Simulation summary

With r²SCAN, we obtain for P bound to the Al vacancy in TiAl3 (I4/mmm) (lowest in energy of the symmetry-distinct Al sites) (remark: not checked against measurements) a log₁₀(N_vac/N_host) for a trapped P fraction of 0.5 at T = 100 °C of -60.8, a log₁₀(N_vac/N_host) for a trapped P fraction of 0.5 at T = 400 °C of -34.0 and a log₁₀(N_vac/N_host) for a trapped P fraction of 0.5 at T = 800 °C of -21.6.
With r²SCAN, we obtain for P bound to the Ti vacancy in TiSi2 (Cmcm) (remark: not checked against measurements; the lowest interstitial has a host atom off its site, which may take a high barrier to reach; in the undisturbed crystal it would dissolve less, bind to vacancies more strongly and perhaps move faster) a log₁₀(N_vac/N_host) for a trapped P fraction of 0.5 at T = 100 °C of -38.2, a log₁₀(N_vac/N_host) for a trapped P fraction of 0.5 at T = 400 °C of -21.2 and a log₁₀(N_vac/N_host) for a trapped P fraction of 0.5 at T = 800 °C of -13.3.
With r2SCAN+rVV10 on rescaled r2SCAN geometries, we obtain for P bound to the Al vacancy in Ni2Al3 (P-3m1) (lowest in energy of the symmetry-distinct Al sites) (remark: not checked against measurements; includes the vacancy's move to another kind of site) a log₁₀(N_vac/N_host) for a trapped P fraction of 0.5 at T = 100 °C of -50.0, a log₁₀(N_vac/N_host) for a trapped P fraction of 0.5 at T = 400 °C of -28.0 and a log₁₀(N_vac/N_host) for a trapped P fraction of 0.5 at T = 800 °C of -17.7.